Calculated properties

tetragonal Y-Au-Al compound YAu2Al2 (100) surface (space group I4/mmm), 10.2 Å film by r2SCAN meta-GGA => mean NN distance 2.659 Å, film thickness (nucleus to nucleus) 8.448 Å, min. internuclear distance 2.513 Å